tetragonal ordered ScSe0.8S0.2 (No. 87) / PBEsol (remark: without LO-TO splitting) / top optical phonon: 392 cm⁻¹
(100) monoclinic ordered Hf0.5Ti0.5S2 surface (No. 4), 17.4 Å slab / HSE12 / theoretical band gap: 1.56 eV
tetragonal Ti2VAu (No. 131), neutral Vac_V, vs. pure elements, 32 atoms/cell / optPBE-vdW (remark: doubtful: it includes the strain energy of another functional's geometry) / defect formation energy: 2.33 eV
chalcopyrite CuInTe2, Sb_In, 1 out of 8 / PBEsol / theoretical gap between filled and empty levels: 0.000 eV
triclinic Pd5Au4Ag2 (No. 2) / SevenNet-l3i5 (machine-learned potential) / energy of formation: -0.10 eV per atom
rocksaline MgMoN2, Pb_Mo, 1 out of 8 / HSE06 / theoretical widest gap near the Fermi level: 0.483 eV / theoretical gap between filled and empty levels: 0.000 eV
TiRu3Al2 (P4/mmm), neutral Al-on-Ti antisite, 24-atom cell / HSE06 / density of states within about 0.4 eV of the Fermi level: 0.476 states/eV per atom
tetragonal LaY2In3 (No. 123) / PBEsol / density of states within about 0.4 eV of the Fermi level: 0.621 states/eV per atom
Pd5Al2 (C2/c) / r²SCAN+SOC / theoretical band gap: 0.00 eV
tetragonal MgLa2Ni3Sb4 (No. 115) / LDA / density of states within about 0.4 eV of the Fermi level: 0.383 states/eV per atom
EuNiGe3 (I4mm), (100) surface, 4.3 Å film / HSE06 / work function: 4.22 eV
cubic YMn7O12 (No. 204), neutral V_O, periodic cell with 40 atoms / HSE06 (remark: not the ground state) / density of states within about 0.4 eV of the Fermi level: 0.062 states/eV per atom / spin polarisation near the Fermi level: -7.54 % / largest spin moment on one atom: 4.164 μB
tetragonal GeP (No. 107), neutral H_i, periodic cell with 32 atoms / LDA / density of states within about 0.4 eV of the Fermi level: 0.255 states/eV per atom
MgScAu2 (P63/mmc), (10-10) surface, 11.8 Å film / vdW-DF2 (remark: doubtful: it includes the strain energy of another functional's geometry) / surface energy: 1.31 J/m²
BaSrPdAg (F-43m), (110) surface, 8.1 Å film / HSE06 (remark: doubtful: it includes the strain energy of another functional's geometry) / surface energy: 0.44 J/m²
hexagonal ZrFe3B2 (No. 191), Cr_Fe, 1 out of 18 / HSEsol / density of states within about 0.4 eV of the Fermi level: 0.383 states/eV per atom / spin polarisation near the Fermi level: 27.41 % / net spin moment of the cell: 37.07 μB / largest spin moment on one atom: 2.674 μB
orthorhombic Ti2WCo (No. 65) / LDA / density of states within about 0.4 eV of the Fermi level: 0.933 states/eV per atom / largest spin moment on one atom: 0.000 μB
Ti3AlCu12 (Fmm2) / SOGGA (remark: doubtful: it includes the strain energy of another functional's geometry) / energy of mixing from TiCu3 and AlCu3 in the Pmmn structure: 14.24 meV/atom
trigonal Cd5HgSe4Te2 (No. 156), neutral O_i, periodic cell with 36 atoms / B3PW91 (remark: doubtful: the run may have ended in a false, metastable or unconverged electronic or spin state) / theoretical gap between filled and empty levels: 0.076 eV
monoclinic Fe3Pt4PdNi4 (No. 6), neutral Pt_Fe (next to 5 Ni and 7 Pt), periodic cell with 24 atoms / r2SCAN / density of states within about 0.4 eV of the Fermi level: 0.703 states/eV per atom / spin polarisation near the Fermi level: -50.45 % / net spin moment of the cell: 27.09 μB / largest spin moment on one atom: 3.425 μB
(110) orthorhombic AuAg3 surface (No. 63), 9.9 Å slab / EAM (force field) / surface energy: 1.42 J/m²
triclinic TiAlV2C4 (No. 2), neutral Vac_V, vs. pure elements, 32 atoms/cell / SevenNet-0 (machine-learned potential) / defect formation energy: 4.99 eV
cubic HfAu2Al (No. 225), Pt_Au, 1 out of 16 / HSE06 (remark: doubtful) / density of states within about 0.4 eV of the Fermi level: 0.207 states/eV per atom
trigonal ordered Hf0.5Zr0.5SeTe (No. 164), neutral Hf_Zr, periodic cell with 48 atoms / r²SCAN+rVV10 / density of states within about 0.4 eV of the Fermi level: 0.153 states/eV per atom